Simulation summary

We ran rev-vdW-DF2 on LaY4Ag in P4/mmm and found that its average DOS within approximately ±0.2 eV of the Fermi level is 1.651 states/eV per atom.
When a neutral palladium antisite on the tellurium site in Pd2AuTe6 in P-31m (27-atom supercell) is calculated with SOGGA11 (remark: doubtful: the cells may differ in a second way, such as a distortion that only some of them made, so their differences needn't come from the stated change), the average DOS within approximately ±0.4 eV of the Fermi level is 0.481 states/eV per atom.
When a nanosheet of Sc2Bi2Sb2Te9 in Cm (2 ML) is calculated with MACE-MPA-0+D3(BJ) (machine-learned potential), the energy of cleavage is 0.4 J/m2.
We ran SOGGA11 on Sr3Zn3Cd2InGa6 in C2 (remark: doubtful: it includes the strain energy of another functional's geometry) and found that its E_form is -0.3 eV/atom.
We ran DFT (r2SCAN) on a neutral hydrogen interstitial defect in In3AsS2 in Immm (30-atom supercell) and found that its maximum host-atom displacement Δr_max is 0.382 Å.
When the ordered Hf0.8Zr0.2Fe(101) surface in P4/mmm (thickness t = 9.1 Å) is calculated with DFT (r2SCAN) (remark: doubtful: it includes the strain energy of another functional's geometry), the surface energy γ is 3.0 J/m2.
When the ordered AlP0.4Sb0.6(100) surface in I-4m2 (thickness t = 8.3 Å) is calculated with r²SCAN+rVV10+SOC (remark: doubtful: it includes the strain energy of another functional's geometry), the surface energy γ is 0.8 J/m2.
We ran PBEsol+DMFT on a phosphorus dopant on a sulfur site (site 5 of 6) in SnNbVS6 in P3m1 (16.7% P doping) and found that its largest long-lived d-shell local moment in the paramagnetic state is 0.973 μB and its maximum instantaneous local moment of a d shell is 1.953 μB.
We ran DFT (r2SCAN) on Ga substituting for Zn in Cu2ZnO4 in I41/amd (1 in 4) (remark: not the ground state) and found that its energy of substitution is -1.6 eV.
When Pt3Ag in P-6m2 is calculated with AM05, the average DOS within approximately ±0.4 eV of the Fermi level is 1.163 states/eV per atom.
We ran DFT (PBEsol) on a neutral calcium antisite on the tin site (5-fold site) in Ca2Pt4AuSn3 in P-4m2 (30-atom supercell) and found that its average DOS within approximately ±0.4 eV of the Fermi level is 0.406 states/eV per atom.
When Pt substituting for Cu in 3R β-CuCNS in R3m (1 in 8) is calculated with r²SCAN+rVV10, the energy of substitution is 2.0 eV.
When a neutral Cu interstitial in NbWSi3C5 in P3m1 (40-atom cell, from the pure elements) is calculated with r²SCAN+SOC (remark: doubtful: it includes the strain energy of another functional's geometry), the formation enthalpy is 1.1 eV.
When a neutral scandium vacancy defect (site 1 of 2) in ordered Sc0.5Al0.5N in R3m (32-atom supercell) is calculated with SCAN+rVV10, the net spin magnetization integrated over the cell is 3.001 μB and the largest on-site spin moment is 0.562 μB.
When a neutral tin antisite on the aluminum site in Ba3Al2Sn3 in P2_1/m (32-atom host supercell, chemical potentials taken from the elemental phases) is calculated with DFT (PBEsol), the formation enthalpy is -0.1 eV.
We ran HSE12s on the RhPt2Al4(10-11) surface in R-3m (thickness t = 10.8 Å) and found that its calculated electronic band gap is 0.0 eV.
When the (11-20) surface of InAl3As3Sb in P3m1 (6.2 Å film) is calculated with GAM, the calculated min. direct gap is 0.933 eV.
We ran evGW0@PBEsol on Cs3Al2GaBi3H3 in R3 and found that its calculated electronic band gap is 0.8 eV.
We ran WC on a lead dopant on a silver site in AgCu4Al3 in Pmma (1-in-4 replacement) (remark: doubtful: it includes the strain energy of another functional's geometry) and found that its energy of substitution is 1.9 eV.
We ran HSEsol on the (001) surface of B-Ta2O5 in C2/c (10.7 Å film) and found that its valence band maximum below the vacuum level is 9.6 eV.
When the Pt2Au(0001) surface in P-3m1 (thickness t = 20.9 Å) is calculated with r²SCAN+SOC, the surface energy γ is 1.5 J/m2.
When a neutral oxygen interstitial defect in Co3NiAl4 in P4/mmm (32-atom supercell) is calculated with DFT (r2SCAN), the maximum host-atom displacement Δr_max is 0.250 Å.
When a neutral indium antisite on the selenium site (next to 3 In) in ordered In0.5Ga0.5S0.5Se0.5 in R3m (32-atom host supercell, chemical potentials taken from the elemental phases) is calculated with PET-OMat-S+D3(BJ) (machine-learned potential), the formation enthalpy is 2.2 eV.
When a neutral Ge-on-V antisite in SrGeV2O8 in P-3 (36-atom cell, from the pure elements) is calculated with MS2 (remark: doubtful: it includes the strain energy of another functional's geometry), the formation enthalpy is 5.1 eV.
When a neutral Zn vacancy in BaCaZnIn in F-43m (32-atom cell, from the pure elements) is calculated with optB88-vdW (remark: doubtful: it includes the strain energy of another functional's geometry), the formation enthalpy is 0.7 eV.
We ran r²SCAN+D4 on the (001) surface of lithium cadmium borate (LiCdBO3) in P-1 (thickness t = 11.0 Å) and found that its surface energy γ is 0.5 J/m2.
When a neutral Cu interstitial in Hf2ZrS3Se3 in P31m (27-atom cell) is calculated with HSE06+D3(BJ), the calculated largest energy gap near the Fermi level is 1.267 eV and the calculated energy gap between occupied and unoccupied states is 0.000 eV.
When a neutral V vacancy (site 2 of 2) in V5RuSi2 in P-4m2 (32-atom cell) is calculated with DFT (r2SCAN), the average DOS within approximately ±0.4 eV of the Fermi level is 0.656 states/eV per atom.
When a (100) film of Sr2Pd2Bi3 (about 11 Å thick (on the ordered crystal's own axes), with As for the outermost Bi) is calculated with DFT (PBEsol), the work function is 3.0 eV.
We ran hybrid DFT (HSE06) on a neutral Mg vacancy in MgHgSe2 in Pmn21 (32-atom cell, from the pure elements) (remark: doubtful: it includes the strain energy of another functional's geometry) and found that its formation enthalpy is 5.7 eV.
When a neutral aluminum vacancy defect (next to 5 Al, 5 Co and 4 Ru) in RuCo3CuAl3 in P4mm (32-atom host supercell, chemical potentials taken from the elemental phases) is calculated with hybrid DFT (HSE06) (remark: doubtful: it includes the strain energy of another functional's geometry), the formation enthalpy is 3.8 eV.
We ran PBEsol+SOC on Ti substituting for Ca in CaF2 in Fm-3m (1 in 16) and found that its net spin magnetization integrated over the cell is 2 μB, its largest on-site spin moment is 1.671 μB and its maximum on-site orbital magnetic moment (absolute value) is 0.039 μB.